According to optB86b-vdW, 1L H-MoTe2 on polar 1L CuGaP2Se6 (√3×√3 on 1×1 cells, rotated by 30°, the polar layer strained to fit, the polar layer's dipole away from H-MoTe2, which lies on its side without the Cu) (remark: not checked against measurements; the polarity is only the starting one, as the polar layer doesn't keep both) has a valence band edge referenced to the upper vacuum level of -4.996 eV and a conduction band edge with respect to the vacuum level above the slab of -4.342 eV.

At the HSE06 on r2SCAN+rVV10 geometries level, a bilayer of PtSSe (S-Pt-Se from the bottom) on PtS2 in AbC BcA stacking (sites lettered from the bottom, anions in capitals, strained to a common lattice) (remark: not checked against measurements) shows an E_VBM relative to the top-surface vacuum level, at k = Γ + 0.25(K − Γ) of -5.713 eV, a projected weight of the highest-energy valence band state on layer 1 from the bottom of 41 %, a projected weight of the highest-energy valence band state on layer 2 from the bottom of 59 %, a conduction band edge at a fraction 0.73 of the path from Γ to K with respect to the vacuum level above the slab of -3.961 eV, a proportion of the conduction-band-edge state localised in layer 1 from the bottom of 20 % and a proportion of the conduction-band-edge state localised in layer 2 from the bottom of 80 %.

At the r²SCAN level, Ga2SeTe2 monolayer, α-In2Se3 structure, tellurium-gallium-selenium-gallium-tellurium from the bottom (polar initial geometry, 4-coordinated metal lower and 6-coordinated metal upper, then relaxed) (remark: not checked against measurements; the polar form is unstable; another form is lower than the polar one) shows a valence band edge referenced to the upper vacuum level of -5.699 eV and a conduction band edge with respect to the vacuum level above the slab of -4.769 eV.

According to rev-vdW-DF2, an AbbA-BccB-CaaC-AccA-stacked 4-layer GaSe (registry given bottom first, anions in caps) (remark: not checked against measurements) has a valence band edge referenced to the upper vacuum level of -5.448 eV and a conduction band edge with respect to the vacuum level above the slab of -4.421 eV.

At the rev-vdW-DF2 level, a 5-layer stack of MoSe2 in AbA BcB AbA BcB CaC stacking (sites lettered from the bottom, anions in capitals) (remark: not checked against measurements) shows a valence band edge referenced to the upper vacuum level of -5.293 eV and a conduction band edge with respect to the vacuum level above the slab of -4.386 eV.

At the rev-vdW-DF2 with spin-orbit coupling level, the HfSe2/Al2Se3 heterobilayer with polar α-In2Se3-type Al2Se3 (1x1 on 1x1, misfit strain in the polar layer, its P away from HfSe2, 6-coordinate side at the interface) (remark: not checked against measurements) shows a Γ-point valence band edge referenced to the upper vacuum level of -5.491 eV, a projected weight of the highest-energy valence band state on layer 1 from the bottom of 0.00 %, a projected weight of the highest-energy valence band state on layer 2 from the bottom of 100 %, an EC(M) − E_vac,top of -5.212 eV, a proportion of the conduction-band-edge state localised in layer 1 from the bottom of 7 % and a proportion of the conduction-band-edge state localised in layer 2 from the bottom of 93 %.

According to r2SCAN+rVV10, a bilayer of GaSe-type GaInS2 (S-In-Ga-S from the bottom) on HfSe2 in AbC AbbA stacking (stacking listed bottom to top, anions in uppercase, layers strained to a common in-plane lattice constant) (remark: not checked against measurements) has a Γ-point valence band edge referenced to the upper vacuum level of -5.479 eV, a projected weight of the highest-energy valence band state on layer 1 from the bottom of 100 %, a projected weight of the highest-energy valence band state on layer 2 from the bottom of 0.00 %, an EC(M) − E_vac,top of -4.624 eV, a proportion of the conduction-band-edge state localised in layer 1 from the bottom of 99 % and a proportion of the conduction-band-edge state localised in layer 2 from the bottom of 1 %.

At the HSE06 on r2SCAN+rVV10 geometries level, monolayer H-WTe2 on a polar monolayer of α-In2Se3-type Ga2S3 (1×1 on 1×1 cells, the polar layer strained to fit, the polar layer's dipole towards H-WTe2, which lies on its fourfold side) (remark: not checked against measurements) shows an Ev(K) vs. top-surface vacuum level of -5.007 eV, a projected weight of the highest-energy valence band state on layer 1 from the bottom of 0.00 %, a projected weight of the highest-energy valence band state on layer 2 from the bottom of 100 %, an E_CBM at K w.r.t. the vacuum above the top surface of -3.528 eV, a proportion of the conduction-band-edge state localised in layer 1 from the bottom of 0.00 % and a proportion of the conduction-band-edge state localised in layer 2 from the bottom of 100 %.